CaZnAl (space group Pnma) by r²SCAN => ε_1 at 633 nm -3.8, imaginary part of the relative permittivity at 633 nm 28